Calculated properties

A Zn atom (bonded to 4 O; 3.15 Å from the defect) at an O vacancy (charge 0; the missing O was bonded to 1 Ga and 3 Zn; nearest metals Ga at 1.5 Å, Zn at 1.6 Å, Zn at 2.7 Å, Zn at 2.8 Å and Zn at 3.1 Å) in amorphous Ga-Zn oxide (Ga:Zn = 1:5) was studied in LAK on r2SCAN geometries (remark: such values missed their lab check; a learned potential made the glass), where its quadrupole coupling C_Q of ⁶⁷Zn equals -7.8 MHz.
Within HSE06 on r2SCAN geometries, a Zn atom (bonded to 4 O; 2.36 Å from the defect) at interstitial H (charge -1; as a hydroxyl; nearest metals Zn at 2.2 Å, Zn at 2.4 Å, Zn at 2.5 Å, Zn at 2.5 Å and Zn at 2.6 Å) in indium zinc oxide (amorphous, 1 In per 3 Zn) (remark: such values missed their lab check; a learned potential made the glass; it may ionize in a larger cell; metals trap two of the electrons, and in HSE06 such forms are almost never as stable as charge +1) is found to have a quadrupole coupling C_Q of ⁶⁷Zn of 19.4 MHz.
Within DFT-r2SCAN, a Zn atom (bonded to 4 O at 1.92 to 2.05 Å) in amorphous Ga-Zn oxide (Ga:Zn = 1:1) (defect-free, quenched sample 6) (remark: such values missed their lab check; a learned potential made the glass) is found to have a quadrupole coupling C_Q of ⁶⁷Zn of 13.8 MHz and a field-gradient asymmetry η of 0.35.
Within HSE06 on r2SCAN geometries, a Zn atom (bonded to 4 O; to 5 O without the defect; 2.33 Å from the defect) at an O vacancy (charge +2; the missing O was bonded to 1 Ga and 3 Zn; nearest metals Zn at 2.3 Å, Zn at 2.8 Å, Zn at 3.3 Å, Zn at 3.3 Å and Zn at 3.6 Å) in gallium zinc oxide (amorphous, 1 Ga per 2 Zn) (remark: such values missed their lab check; a learned potential made the glass; includes a lasting rearrangement of the glass) is found to have a quadrupole coupling C_Q of ⁶⁷Zn of 33.7 MHz.
Within LAK on r2SCAN geometries, a Zn atom (bonded to 4 O; 3.65 Å from the defect) at interstitial H (charge -1; as H on metal; nearest metals In at 1.9 Å, Zn at 2.0 Å, In at 2.2 Å, In at 3.0 Å and In at 3.4 Å) in indium zinc oxide (amorphous, 1 In per 1 Zn) (remark: such values missed their lab check; a learned potential made the glass; usually not the lowest form at this charge; includes a lasting rearrangement of the glass) is found to have a quadrupole coupling C_Q of ⁶⁷Zn of 18.8 MHz.
Within DFT-r2SCAN, a Zn atom (bonded to 3 O; to 4 O without the defect; 2.88 Å from the defect) at an O vacancy holding one H (charge -1; as H on metal; the missing O was bonded to 1 Ga and 3 Zn; nearest metals Zn at 1.5 Å, Ga at 1.7 Å, Zn at 2.0 Å, Zn at 2.3 Å and Ga at 3.4 Å) in a-InGaZnO (In:Ga:Zn = 1:3:6) (remark: such values missed their lab check; a learned potential made the glass; metals trap two of the electrons, and in HSE06 such forms are almost never as stable as charge +1) is found to have a quadrupole coupling C_Q of ⁶⁷Zn of 47.3 MHz and a field-gradient asymmetry η of 0.28.
Within DFT-r2SCAN, a Zn atom (bonded to 4 O; 3.51 Å from the defect) at an O vacancy (charge +2; the missing O was bonded to 4 Zn; nearest metals Zn at 1.9 Å, Zn at 2.2 Å, Zn at 2.5 Å, Zn at 2.5 Å and Zn at 3.3 Å) in indium zinc oxide (amorphous, 1 In per 5 Zn) (remark: such values missed their lab check; a learned potential made the glass) is found to have a quadrupole coupling C_Q of ⁶⁷Zn of 16.6 MHz and a field-gradient asymmetry η of 0.09.
Within DFT-r2SCAN, a Zn atom (bonded to 4 O; 2.64 Å from the defect) at interstitial H (charge -1; as a hydroxyl; nearest metals Zn at 2.4 Å, In at 2.5 Å, Zn at 2.6 Å, In at 2.7 Å and Zn at 2.7 Å) in indium zinc oxide (amorphous, 1 In per 2 Zn) (remark: such values missed their lab check; a learned potential made the glass; it may ionize in a larger cell; metals trap two of the electrons, and in HSE06 such forms are almost never as stable as charge +1) is found to have a quadrupole coupling C_Q of ⁶⁷Zn of -17.1 MHz and a field-gradient asymmetry η of 0.77.